Simulation summary

With r2SCAN+rVV10, we obtain for a gain peak (mostly the antisymmetric deformation of CH3 bonded to C; the higher in wavenumber of 2 such) in the infrared difference spectrum (after less before, reacting groups only, field normal to the surface, 20 cm-1 line width) of the step O-H* + Hf(MeCp)2Me(OMe) → O-Hf(MeCp)2Me* + MeOH on alpha-cristobalite SiO2 (101) surface carrying 4.9 × 10¹⁴ single silanols/cm² (cell area 1.6 nm²) (remark: not checked against measurements; the product may have lower forms) an IR intensity gain per cell, expressed as a single line of equal peak height of 7.6 km/mol. With r2SCAN+rVV10, we obtain for a gain peak (mostly the C-N stretch of N bonded to C and Mo) in the infrared difference spectrum (after less before, reacting groups only, field normal to the surface, 20 cm-1 line width) of the step Si-H* + Mo(NtBu)2(NMe2)2 → Si-Mo(NtBu)2(NMe2)* + HNMe2 on H–Si(100)(2×1) with one Si–H bond per dimer atom (cell area 1.2 nm²) (remark: not checked against measurements; the product may have lower forms) an IR intensity gain per cell, expressed as a single line of equal peak height of 23 km/mol. Calculations on a gain peak (mostly the Ge-H stretch of GeH bonded to three Ge) in the infrared difference spectrum (after less before, reacting groups only, field normal to the surface, 20 cm-1 line width) of the step GeH4(g) → GeH3* + H* (at the two atoms of one dimer (bare Ge and bare Ge)) on germanium (001) (clean, 2x1 reconstruction) (cell area 2.6 nm²) with r2SCAN+rVV10 (remark: not checked against measurements; the product may have lower forms) yield an IR intensity gain per cell, expressed as a single line of equal peak height of 19 km/mol.